Calculated properties

PBE0-D3(BJ)//ωB97X-D3(BJ) gives the gas-phase dissociative ionization e⁻ + MoCl5(NHMe) → MoCl4(NHMe)⁺ + Cl + 2 e⁻ (remark: not checked against measurements) a 0 K thermochemical threshold energy of 9.97 eV.
PBE0-D3(BJ)//ωB97X-D3(BJ) gives the gas-phase ion-pair formation e⁻ + HfBr(NMe2)3 → HfBr(NMe2)2⁺ + NMe2⁻ + e⁻ (remark: not checked against measurements) a 0 K thermochemical threshold energy of 9.63 eV.
B2GP-PLYP-D3(BJ)//ωB97X-D3(BJ) predicts that the gas-phase dissociative electron attachment e⁻ + LaCl2(NCO) → LaCl2 + NCO⁻ (remark: not checked against measurements) has a 0 K thermochemical threshold energy of 1.71 eV.
ωB97M-V//ωB97X-D3(BJ) predicts that the process TiCl(NH3)(g) + e⁻ → Ti(NH3)(g) + Cl⁺(g) + 2e⁻ (remark: not checked against measurements; a ground state's spin is unsure) has a 0 K thermochemical threshold energy of 17.72 eV.
ωB97M-V//ωB97X-D3(BJ) predicts that dissociative electron capture by gaseous SF3 to give SF2⁻ and atomic fluorine (remark: not checked against measurements) has a 0 K thermochemical threshold energy of 1.02 eV.
ωB97M-V//ωB97X-D3(BJ) gives the electron-induced dipolar dissociation of gaseous MoFCl3 into F⁻ and MoCl3⁺ (remark: not checked against measurements) a 0 K thermochemical threshold energy of 10.35 eV.
CCSD(T)//ωB97X-D3(BJ) predicts that the gas-phase ion-pair formation e⁻ + InMe2(PH3) → InMe2⁻ + PH3⁺ + e⁻ (remark: not checked against measurements) has a 0 K thermochemical threshold energy of 8.72 eV.
PBE0-D3(BJ)//ωB97X-D3(BJ) predicts that the process ZrH2F2(g) + e⁻ → ZrHF2(g) + H⁺(g) + 2e⁻ (remark: not checked against measurements) has a 0 K thermochemical threshold energy of 16.65 eV.
CCSD(T)//ωB97X-D3(BJ) predicts that the gas-phase ion-pair formation e⁻ + SbMe2(SMe) → SbMe(SMe)⁺ + CH3⁻ + e⁻ (remark: not checked against measurements) has a 0 K thermochemical threshold energy of 9.34 eV.
r²SCAN-D4//ωB97X-D3(BJ) gives dissociative electron capture by gaseous TiCl4(CO) to give TiCl3(CO)⁻ and atomic chlorine (remark: not checked against measurements) a 0 K thermochemical threshold energy of 0.67 eV.
r²SCAN-D4//ωB97X-D3(BJ) gives the gas-phase dissociative electron attachment e⁻ + TaCl3(OMe) → TaCl3 + OCH3⁻ (remark: not checked against measurements; a ground state's spin is unsure) a 0 K thermochemical threshold energy of 3.03 eV.
B2GP-PLYP-D3(BJ)//ωB97X-D3(BJ) predicts that the gas-phase dissociative ionization e⁻ + CuCp(PH3) → CuCp⁺ + PH3 + 2 e⁻ (remark: not checked against measurements) has a 0 K thermochemical threshold energy of 9.55 eV.
r²SCAN-D4//ωB97X-D3(BJ) predicts that the process BCl2(OH)(g) + e⁻ → BCl(OH)(g) + Cl⁺(g) + 2e⁻ (remark: not checked against measurements) has a 0 K thermochemical threshold energy of 18.04 eV.
PBE0-D3(BJ)//ωB97X-D3(BJ) predicts that the gas-phase electron-impact dissociative ionization e + NbOCl3 → NbOCl2⁺ + Cl + 2e (remark: not checked against measurements) has a 0 K thermochemical threshold energy of 13.10 eV.
ωB97M-V//ωB97X-D3(BJ) gives the gas-phase ion-pair formation e⁻ + nPrOH → CH3CH2CHOH⁺ + H⁻ + e⁻ (parent molecule: 1-propanol) (remark: not checked against measurements) a 0 K thermochemical threshold energy of 9.66 eV.
r²SCAN-D4//ωB97X-D3(BJ) predicts that the gas-phase dissociative ionization e⁻ + AlH2Me → AlHMe + H⁺ + 2 e⁻ (remark: not checked against measurements) has a 0 K thermochemical threshold energy of 17.04 eV.